{"compound": "hydroxylated monoclinic ZrO2(001), with 7.5 bridging OH per nm²", "system": "surface Zr atom (bonded to 6 O, and to O of the adsorbate; 1.1 Å below the adsorbate-free surface's top heavy atom) beside reacted acetylacetone (enol) (split into C5H7O2 (on Zr) and H (on O)), coverage 0.93 per nm²", "method": "HSE06 ΔSCF on r²SCAN+rVV10 geometries", "remark": "its lab check passed, but had no case like this; its calibration, in a metal, may not carry over; other products may be lower; less sure for a transition metal in a compound", "Zr 3d5/2 binding energy (referenced to the vacuum level of the adsorbate-free surface, calibrated to one measured line) [eV]": 187.04}